{"formula": "amorphous In-Ga-Zn oxide (In:Ga:Zn = 2:3:1)", "case": "O atom (of a hydroxyl; neighbours Ga at 1.89 Å (which has 4 O), In at 2.14 Å (4 O); H at 0.990 Å; 0.99 Å from the defect) at an O vacancy holding two H (charge +2; as one H on metal and a hydroxyl; the missing O was bonded to 1 In and 2 Ga; nearest metals Ga at 1.8 Å, In at 2.2 Å, Ga at 2.5 Å, Ga at 3.4 Å and Ga at 3.8 Å)", "xc": "LAK ΔSCF on r2SCAN geometries", "remark": "a learned potential made the glass; without the cell's charged background, about 0.2 eV higher per unit of positive charge", "O 1s XPS binding energy shift vs. the mean over O atoms in the defect-free film [eV]": 1.53}
{"formula": "a-In-Ga-O (cation ratio In:Ga = 1:1)", "case": "O atom (neighbours In at 2.06 Å (which has 5 O), In at 2.06 Å (5 O), In at 2.11 Å (6 O); 2.77 Å from the defect) at an O vacancy (charge 0; the missing O was bonded to 3 In and 1 Ga; nearest metals Ga at 1.5 Å, In at 2.0 Å, In at 2.4 Å, In at 2.5 Å and Ga at 3.5 Å)", "xc": "HSE06 ΔSCF on r2SCAN geometries", "remark": "not checked against measurements; a learned potential made the glass", "O 1s XPS binding energy shift vs. the mean over O atoms in the defect-free film [eV]": -0.31}
{"formula": "amorphous Al₂O₃/amorphous SiO₂ heterostructure", "case": "O atom (bonded to 1 H at 1.05 Å and 2 Al at 1.77 to 1.81 Å; bonded to the added H; 0.6 Å into the amorphous Al2O3 from the interface) at an O vacancy with added H (charge +3; 0.6 Å into the amorphous Al2O3 from the interface) in a stack", "xc": "r2SCAN ΔSCF on HSE06 geometries", "remark": "atoms' shifts narrowly missed their lab check; one small model of the interface; includes a wider rearrangement of the stack; atoms move off their sites; the passivant doesn't stay bonded at the defect", "ΔBE (O 1s, same atom, with defect minus without) [eV]": 4.30}
{"formula": "amorphous HfO2 on amorphous SiO2", "case": "O atom (bonded to 3 Hf at 1.99 to 2.24 Å; 3.6 Å from the defect's centre; 3.1 Å into the amorphous HfO2 from the interface) at interstitial O (charge +2; 5.4 Å into the amorphous HfO2 from the interface) in a stack", "xc": "r2SCAN ΔSCF on HSE06 geometries", "remark": "atoms' shifts narrowly missed their lab check; one small model of the interface; includes a wider rearrangement of the stack", "ΔBE (O 1s, same atom, with defect minus without) [eV]": 0.16}
{"formula": "amorphous mixed oxide of indium, gallium and zinc in the atomic proportions 3:2:1", "case": "O atom (of a hydroxyl; neighbours Ga at 2.04 Å (which has 5 O), In at 2.19 Å (6 O), In at 2.27 Å (4 O); H at 0.983 Å; 0.98 Å from the defect) at interstitial H (charge -1; as a hydroxyl; nearest metals Ga at 2.5 Å, Ga at 2.6 Å, Ga at 2.6 Å, In at 2.8 Å and In at 2.8 Å)", "xc": "r2SCAN ΔSCF", "remark": "a learned potential made the glass; it may ionize in a larger cell; metals trap two of the electrons, and in HSE06 such forms are almost never as stable as charge +1; includes a lasting rearrangement of the glass; without the cell's charged background, about 0.2 eV higher per unit of positive charge", "O 1s XPS binding energy shift vs. the mean over O atoms in the defect-free film [eV]": 1.71}
{"formula": "amorphous HfO₂ film with W(110) top and bottom electrodes and 6.2 × 10¹⁴ cm⁻² of extra oxygen", "case": "O atom (bonded to 2 Hf at 2.10 to 2.25 Å and 2 W at 2.14 to 2.28 Å; 2.9 Å from the defect's centre; 1.7 Å into the amorphous HfO2 from the electrode's outer plane) at interstitial H (1.2 Å outside the electrode's outer plane) in a stack", "xc": "PBEsol ΔSCF on r2SCAN geometries", "remark": "atoms' shifts narrowly missed their lab check; one small model of the interface; the stack has a lower, rebuilt form", "ΔBE (O 1s, same atom, with defect minus without) [eV]": -0.24, "initial-state O 1s binding energy shift relative to the same atom in the defect-free structure [eV]": -0.43, "O 1s ΔBE, final-state part (with defect minus without, same atom) [eV]": 0.19}
{"formula": "amorphous Ga₂O₃ (a-Ga₂O₃)", "case": "O atom (neighbours Ga at 1.75 Å (which has 3 O), Ga at 1.81 Å (4 O); 2.66 Å from the defect) at an O vacancy (charge +2; the missing O was bonded to 3 Ga; nearest metals Ga at 2.4 Å, Ga at 2.5 Å, Ga at 2.7 Å, Ga at 3.1 Å and Ga at 3.7 Å)", "xc": "r2SCAN ΔSCF", "remark": "not checked against measurements; a learned potential made the glass; includes a lasting rearrangement of the glass; without the cell's charged background, about 0.2 eV higher per unit of positive charge", "O 1s XPS binding energy shift vs. the mean over O atoms in the defect-free film [eV]": -0.61}
{"formula": "amorphous Ga-Zn oxide (Ga:Zn = 1:5)", "case": "O atom (neighbours Ga at 1.88 Å (which has 4 O), Zn at 1.94 Å (4 O), Zn at 2.05 Å (4 O), Zn at 2.27 Å (4 O); 2.79 Å from the defect) at an O vacancy (charge +2; the missing O was bonded to 4 Zn; nearest metals Zn at 2.1 Å, Zn at 2.6 Å, Zn at 2.7 Å, Zn at 2.8 Å and Zn at 3.4 Å)", "xc": "r2SCAN ΔSCF", "remark": "not checked against measurements; a learned potential made the glass; without the cell's charged background, about 0.2 eV higher per unit of positive charge", "O 1s XPS binding energy shift vs. the mean over O atoms in the defect-free film [eV]": 0.19}
{"formula": "a-In-Zn-O (cation ratio In:Zn = 2:1)", "case": "O atom (neighbours Zn at 2.02 Å (which has 4 O), In at 2.10 Å (5 O), In at 2.25 Å (6 O), In at 2.28 Å (6 O); 2.65 Å from the defect) at an O vacancy holding one H (charge +1; as H on metal; the missing O was bonded to 3 In and 1 Zn; nearest metals In at 2.0 Å, Zn at 2.2 Å, In at 2.2 Å, In at 2.7 Å and Zn at 3.3 Å)", "xc": "HSE06 ΔSCF on r2SCAN geometries", "remark": "not checked against measurements; a learned potential made the glass; without the cell's charged background, about 0.2 eV higher per unit of positive charge", "O 1s XPS binding energy shift vs. the mean over O atoms in the defect-free film [eV]": 0.39}
{"formula": "Al₂O₃ on (0001)-oriented Al₀.₂₅Ga₀.₇₅N", "case": "O atom (bonded to 1 Ga at 1.85 Å and 2 Al at 1.85 to 1.89 Å; 2.9 Å from the defect's centre; 0.9 Å into the amorphous Al2O3 from the interface at the Ga face (0001) of Al0.25Ga0.75N) at an N vacancy with added F (charge +2; 1.4 Å into the Al0.25Ga0.75N from the interface at the Ga face (0001) of Al0.25Ga0.75N) in a stack", "xc": "r2SCAN ΔSCF on HSE06 geometries", "remark": "atoms' shifts narrowly missed their lab check; one small model of the interface; the glass has partly ordered", "O 1s binding energy shift relative to the average inside the defect-free amorphous Al₂O₃ [eV]": 1.27}
{"formula": "hydroxyl-terminated alpha-Al₂O₃(1-102) with 4.1 terminal and 4.1 bridging OH groups per square nanometer", "case": "O atom (bonded to C, and to Al of the surface; accepting an H bond from O) of intact adsorbed acetic acid, areal coverage of 0.82 per square nanometer", "xc": "HSE06 ΔSCF on r2SCAN+rVV10 geometries", "remark": "not checked against measurements; a bond of the surface opens", "O 1s core-electron binding energy shift (ΔCEBE) relative to O bound to C in an isolated AcOH molecule [eV]": -1.79}
{"formula": "amorphous Al2O3 on β-Ga2O3(-201)", "case": "O atom (bonded to 3 Al at 1.76 to 2.04 Å; 1.7 Å from the defect's centre; 3.5 Å into the amorphous Al2O3 from the interface) at an O vacancy (charge +2; 1.9 Å into the amorphous Al2O3 from the interface) in a stack", "xc": "HSE06 ΔSCF", "remark": "atoms' shifts narrowly missed their lab check; one small model of the interface; the glass has partly ordered", "ΔBE (O 1s, same atom, with defect minus without) [eV]": 1.75}
{"formula": "amorphous mixed oxide of indium, gallium and zinc in the atomic proportions 1:1:2", "case": "random atom, no defects", "xc": "LAK ΔSCF on r2SCAN geometries", "remark": "not checked against measurements; a learned potential made the glass", "O 1s core-level shift (CLS) averaged over 64 sites and referenced to the mean O binding energy in the defect-free film [eV]": -0.04, "lowest O 1s core-level shift among 64 sites, relative to the mean O 1s binding energy of the defect-free film [eV]": -1.01, "ΔBE(O 1s) relative to the O mean in the defect-free film (max of 64 sites) [eV]": 1.50, "1σ of the O 1s CLS (N = 64 sites) [eV]": 0.44, "O 1s XPS binding energy shift from the oxygen average of the defect-free film, mean of the 5 sites coordinated to 2 Ga and 1 Zn [eV]": 0.36}
{"formula": "a-In-Ga-O (cation ratio In:Ga = 1:2)", "case": "O atom (neighbours Ga at 1.85 Å (which has 4 O), Ga at 1.89 Å (4 O), Ga at 2.05 Å (5 O); 2.8 Å from the defect) at an O vacancy (charge +2; the missing O was bonded to 1 In and 2 Ga; nearest metals In at 2.1 Å, Ga at 2.2 Å, Ga at 2.4 Å, Ga at 3.0 Å and Ga at 3.7 Å)", "xc": "HSE06 ΔSCF on r2SCAN geometries", "remark": "not checked against measurements; a learned potential made the glass; includes a lasting rearrangement of the glass; without the cell's charged background, about 0.2 eV higher per unit of positive charge", "O 1s XPS binding energy shift vs. the mean over O atoms in the defect-free film [eV]": 0.32}
{"formula": "(NH₂ + H)/AlN(10-10) (one Al-NH₂ bond per top Al, one N-H bond per top N)", "case": "O atom (in C3H10AlN2O; bonded to C and Al; accepting 2 H bonds from N) of the adsorbed product of the step N-AlMe(OiPr)* + N2H4 → N-Al(OiPr)(NHNH2)* + CH4 (earlier: AlMe2(OiPr) monomer binds at N-H and loses Me as CH4), areal coverage of 1.08 per square nanometer", "xc": "r2SCAN ΔSCF on r2SCAN+rVV10 geometries", "remark": "not checked against measurements; the product may have lower forms", "O 1s BE shift (ref. O bound to C and Al in DMAI vapor) [eV]": -1.62, "initial-state part of the O 1s shift (relative to O bonded to C and Al in gaseous AlMe2(OiPr)) [eV]": -0.46, "final-state (screening) part of the O 1s shift (relative to O bonded to C and Al in gaseous AlMe2(OiPr)) [eV]": -1.16}
{"formula": "amorphous SiO2 on amorphous InGaZnO4 (model 2)", "case": "O atom (bonded to 1 Zn at 1.91 Å and 2 In at 2.10 to 2.23 Å; 2.7 Å from the defect's centre; 1.5 Å into the amorphous InGaZnO4 from the interface) at Cu on Ga's site with added H (charge 0; spin moment 1 μB; 3.6 Å into the amorphous InGaZnO4 from the interface) in a stack", "xc": "PBEsol ΔSCF on HSE06 geometries", "remark": "atoms' shifts narrowly missed their lab check; one small model of the interface; the mean of any spin-split line; a lower structure may be missing", "ΔBE (O 1s, same atom, with defect minus without) [eV]": -0.61}
{"formula": "alpha-quartz germanium dioxide", "sg": "P3₁21, trigonal", "case": "V_O–V_O pair, charge +2, atom: O with 3 Ge at 1.88 to 1.92 Å, 1.9 Å from the defect", "xc": "r2SCAN ΔSCF", "remark": "such values missed their lab check; an unsure alignment", "O 1s core-level binding energy shift from the defect-free crystal [eV]": 2.34, "initial-state term of ΔEB(O 1s) (defective minus perfect crystal) [eV]": 2.64}
{"formula": "amorphous ZrO₂/amorphous SiO₂ heterostructure", "case": "O atom (bonded to 1 Si at 1.64 Å and 2 Zr at 2.08 to 2.75 Å; 3.5 Å from the defect's centre; 0.9 Å into the amorphous SiO2 from the interface) at interstitial H (charge +1; 2.0 Å into the amorphous SiO2 from the interface) in a stack", "xc": "PBEsol ΔSCF on HSE06 geometries", "remark": "atoms' shifts narrowly missed their lab check; one small model of the interface", "ΔBE (O 1s, same atom, with defect minus without) [eV]": 0.21, "initial-state O 1s binding energy shift relative to the same atom in the defect-free structure [eV]": 0.22, "O 1s ΔBE, final-state part (with defect minus without, same atom) [eV]": -0.01}
{"formula": "a-In-Zn-O (cation ratio In:Zn = 1:3)", "case": "O atom (of those within 4 Å) whose 1s level changes most at an O vacancy (charge 0)", "xc": "r2SCAN ΔSCF", "remark": "not checked against measurements; a learned potential made the glass; most sites may ionize in a larger cell; some sites aren't minima in HSE06; some sites include a lasting rearrangement of the glass", "O 1s core-level shift (CLS) averaged over 27 sites and referenced to the mean O binding energy in the defect-free film [eV]": -0.03, "lowest O 1s core-level shift among 27 sites, relative to the mean O 1s binding energy of the defect-free film [eV]": -0.82, "ΔBE(O 1s) relative to the O mean in the defect-free film (max of 27 sites) [eV]": 0.80, "1σ of the O 1s CLS (N = 27 sites) [eV]": 0.34, "O 1s XPS binding energy shift from the oxygen average of the defect-free film, mean of the 3 sites coordinated to 2 In and 2 Zn [eV]": -0.19, "O 1s XPS binding energy shift from the oxygen average of the defect-free film, mean of the 4 sites coordinated to 3 In and 1 Zn [eV]": -0.30}
{"formula": "bare anatase TiO2(101)", "case": "O atom (bonded to C, and to Ti of the surface) of intact adsorbed CoCp(CO)2, coverage 0.86 per nm²", "xc": "r2SCAN ΔSCF on r2SCAN+rVV10 geometries", "remark": "not checked against measurements", "core-level O 1s binding-energy shift (relative to O bonded to C in gaseous CoCp(CO)2) [eV]": -0.12, "initial-state part of the O 1s shift (relative to O bonded to C in gaseous CoCp(CO)2) [eV]": 1.08, "final-state (screening) part of the O 1s shift (relative to O bonded to C in gaseous CoCp(CO)2) [eV]": -1.20}
{"formula": "amorphous HfO2 on monolayer MoS2", "case": "O atom (bonded to 2 Hf at 1.97 to 1.98 Å with an angle of 102°; 0.0 Å from the defect's centre; 1.2 Å into the amorphous HfO2 from the interface) at an O dangling bond (backed by two Hf) (charge -1; 1.2 Å into the amorphous HfO2 from the interface) in a stack", "xc": "PBEsol ΔSCF on HSE06+D3(BJ) geometries", "remark": "atoms' shifts narrowly missed their lab check; one small model of the interface", "O 1s binding energy shift relative to the average inside the defect-free amorphous HfO₂ [eV]": -1.50, "initial-state O 1s CLS vs. the mean line of the defect-free a-HfO₂ interior [eV]": -1.24, "O 1s CLS, screening part (ref. mean line inside defect-free a-HfO₂) [eV]": -0.26}
{"formula": "hydroxyl-terminated hexagonal La₂O₃(0001) with a surface OH density of 10.0 nm⁻²", "case": "O atom (in CH4AlO; bonded to H and Al, and to La of the surface; accepting 2 H bonds from O) of the adsorbed product of the step O-AlMe2* + H2O → O-AlMe(OH)* + CH4 (earlier: AlMe3 monomer binds at O-H and loses Me as CH4), areal coverage of 0.83 per square nanometer", "xc": "r2SCAN ΔSCF on r2SCAN+rVV10 geometries", "remark": "its lab check passed, but had no case like this; one of several forms of this termination; the surface is metastable, as it has a lower form; the substrate's O line converged slowly; the product may have lower forms; a little less sure, as it converged slowly", "binding energy offset of the oxygen 1s photoemission peak from the substrate's own peak [eV]": 3.83, "final-state contribution to the O 1s core-level shift relative to the substrate peak [eV]": 2.03}
{"formula": "4H-SiC", "sg": "P63mc", "case": "O on C's site next to S on C's site, 4H polytype, charge 0, on the C site with 4 Si at 1.89 Å and the C site with 4 Si at 1.88 to 1.90 Å, atom: O with 2 Si at 1.62 to 1.67 Å, part of the defect", "xc": "r2SCAN ΔSCF", "remark": "such values missed their lab check", "ΔEB(O 1s) relative to O_C (q = +2) [eV]": -3.44, "initial-state O 1s binding-energy shift with respect to the O_C defect with charge +2 [eV]": -3.95, "final-state component of the O 1s CLS (vs. O_C with q = +2) [eV]": 0.51}
{"formula": "amorphous In-Ga-Zn oxide (In:Ga:Zn = 2:2:1)", "case": "hydroxyl's O at interstitial H (charge -1; with two electrons trapped on metals)", "xc": "HSE06 ΔSCF on r2SCAN geometries", "remark": "a learned potential made the glass; without the cell's charged background, about 0.2 eV higher per unit of positive charge; some sites may ionize in a larger cell; some sites aren't minima in HSE06; some sites include a lasting rearrangement of the glass; most sites are probably less stable than at charge +1", "O 1s core-level shift (CLS) averaged over 33 sites and referenced to the mean O binding energy in the defect-free film [eV]": 0.97, "lowest O 1s core-level shift among 33 sites, relative to the mean O 1s binding energy of the defect-free film [eV]": 0.01, "ΔBE(O 1s) relative to the O mean in the defect-free film (max of 33 sites) [eV]": 2.20, "mean O 1s core-level binding-energy shift over the 5 sites bonded to 2 In (relative to the O mean in the defect-free film) [eV]": 0.50}